DFT results

transition-state theory with Eckart tunneling on r2SCAN-D4//ωB97X-D3(BJ) predicts that the gas-phase oxygen transfer Rh(acac) + N2O → RhO(acac) + N2 (acac: acetylacetonate) (remark: the same calculation in ωB97M-V missed its lab check on rates; a ground state's spin is unsure; a lower saddle may exist; a far lower saddle may exist) has a log10 of the high-pressure-limit rate constant (cm³ molecule⁻¹ s⁻¹) at 100 °C of -9.8, a log10 of the high-pressure-limit rate constant (cm³ molecule⁻¹ s⁻¹) at 200 °C of -10.5, a log10 of the high-pressure-limit rate constant (cm³ molecule⁻¹ s⁻¹) at 300 °C of -11.0 and a log10 of the high-pressure-limit rate constant (cm³ molecule⁻¹ s⁻¹) at 400 °C of -11.4.
transition-state theory with Eckart tunneling on PBE0-D3(BJ)//ωB97X-D3(BJ) gives the ligand redistribution NbBr5(g) + BCl3(g) → NbBr4Cl(g) + BBrCl2(g) (remark: not checked against measurements) a log10 of the high-pressure-limit rate constant (cm³ molecule⁻¹ s⁻¹) at 100 °C of -17.0, a log10 of the high-pressure-limit rate constant (cm³ molecule⁻¹ s⁻¹) at 200 °C of -16.6, a log10 of the high-pressure-limit rate constant (cm³ molecule⁻¹ s⁻¹) at 300 °C of -16.3 and a log10 of the high-pressure-limit rate constant (cm³ molecule⁻¹ s⁻¹) at 400 °C of -16.1.
transition-state theory with Eckart tunneling on r2SCAN-D4//ωB97X-D3(BJ) (ωB97X-V for some structures) predicts that the gas-phase ligand exchange Ru(acac)2(CO)2 + AlCl3 → Ru(acac)Cl(CO)2 + Al(acac)Cl2 (acac: acetylacetonate) (remark: not checked against measurements; in ωB97M-V at 300 °C it's limited by collisions, so only an upper bound; overstated, as the saddle lies below the reactants) has a log10 of the high-pressure-limit rate constant (cm³ molecule⁻¹ s⁻¹) at 100 °C of -9.6, a log10 of the high-pressure-limit rate constant (cm³ molecule⁻¹ s⁻¹) at 200 °C of -9.6, a log10 of the high-pressure-limit rate constant (cm³ molecule⁻¹ s⁻¹) at 300 °C of -9.6 and a log10 of the high-pressure-limit rate constant (cm³ molecule⁻¹ s⁻¹) at 400 °C of -9.7.
transition-state theory with Eckart tunneling on r2SCAN-D4//ωB97X-D3(BJ) predicts that the protonolysis reaction Mo(CH2CHCH2)4(g) + HI(g) → Mo(CH2CHCH2)3I(g) + CH3CHCH2(g) (remark: the same calculation in ωB97M-V missed its lab check on rates) has a log10 of the high-pressure-limit rate constant (cm³ molecule⁻¹ s⁻¹) at 100 °C of -16.7, a log10 of the high-pressure-limit rate constant (cm³ molecule⁻¹ s⁻¹) at 200 °C of -15.9, a log10 of the high-pressure-limit rate constant (cm³ molecule⁻¹ s⁻¹) at 300 °C of -15.4 and a log10 of the high-pressure-limit rate constant (cm³ molecule⁻¹ s⁻¹) at 400 °C of -15.0.
transition-state theory with Eckart tunneling on PW6B95-D3(BJ)//ωB97X-D3(BJ) gives the protonolysis reaction NbF5(g) + CH3SH(g) → Nb(CH3S)F4(g) + HF(g) (remark: the same calculation in ωB97M-V missed its lab check on rates) a log10 of the high-pressure-limit rate constant (cm³ molecule⁻¹ s⁻¹) at 100 °C of -19.3, a log10 of the high-pressure-limit rate constant (cm³ molecule⁻¹ s⁻¹) at 200 °C of -18.2, a log10 of the high-pressure-limit rate constant (cm³ molecule⁻¹ s⁻¹) at 300 °C of -17.4 and a log10 of the high-pressure-limit rate constant (cm³ molecule⁻¹ s⁻¹) at 400 °C of -16.8.
transition-state theory with Eckart tunneling on r2SCAN-D4//ωB97X-D3(BJ) gives MoI4 + (CH3)2NNH2 → Mo(CH3N(CH3)NH)I3 + HI (protonolysis, gas phase) (remark: the same calculation in ωB97M-V missed its lab check on rates; overstated, as the saddle lies below the reactants) a log10 of the high-pressure-limit rate constant (cm³ molecule⁻¹ s⁻¹) at 100 °C of -16.0, a log10 of the high-pressure-limit rate constant (cm³ molecule⁻¹ s⁻¹) at 200 °C of -15.9, a log10 of the high-pressure-limit rate constant (cm³ molecule⁻¹ s⁻¹) at 300 °C of -15.8 and a log10 of the high-pressure-limit rate constant (cm³ molecule⁻¹ s⁻¹) at 400 °C of -15.7.
transition-state theory with Eckart tunneling on ωB97M-V//ωB97X-D3(BJ) gives the gas-phase abstraction Cu(P(CH3)3)(acac) + CH3 → Cu(CH3C(O)CHC(CH2)O)(P(CH3)3) + CH4 (acac: acetylacetonate) (remark: not checked against measurements) a log10 of the high-pressure-limit rate constant (cm³ molecule⁻¹ s⁻¹) at 100 °C of -18.3, a log10 of the high-pressure-limit rate constant (cm³ molecule⁻¹ s⁻¹) at 200 °C of -17.4, a log10 of the high-pressure-limit rate constant (cm³ molecule⁻¹ s⁻¹) at 300 °C of -16.6 and a log10 of the high-pressure-limit rate constant (cm³ molecule⁻¹ s⁻¹) at 400 °C of -16.1.
transition-state theory with Eckart tunneling on r2SCAN-D4//ωB97X-D3(BJ) predicts that the protonolysis reaction SiBr2Cl2(g) + HCl(g) → SiBrCl3(g) + HBr(g) (remark: the same calculation in ωB97M-V missed its lab check on rates) has a log10 of the high-pressure-limit rate constant (cm³ molecule⁻¹ s⁻¹) at 100 °C of -34.0, a log10 of the high-pressure-limit rate constant (cm³ molecule⁻¹ s⁻¹) at 200 °C of -29.5, a log10 of the high-pressure-limit rate constant (cm³ molecule⁻¹ s⁻¹) at 300 °C of -26.6 and a log10 of the high-pressure-limit rate constant (cm³ molecule⁻¹ s⁻¹) at 400 °C of -24.6.